Computed values

Crystal  Symmetry  Functional  E_form [eV atom⁻¹]
La3Y3Zn3AlSn2  Imm2  r²SCAN  -0.52